thermal atomic layer deposition of TiSi2 from Ti[CH3CH(CH3)O]4 and then Si3H8 on the silicon-terminated C54-TiSi2(111) surface, doses: 10 Pa for 2 s then 100 Pa for 10 s, with 5 s purges by a mean-field microkinetic model on RPBE//rev-vdW-DF2 (worse than guessing on published processes) (remark: this model missed its lab check; the model has no sink for the precursor's carbon, so any that stays limits growth; saturation is unsure, as dense layers rebuild the surface; no growth of TiSi2; that may be false, as this functional puts deposition too far uphill; not yet steady) → net Si loading per cycle at T = 400 °C 0.046 atoms/nm², net Ti loading per cycle at T = 400 °C 0.00 atoms/nm²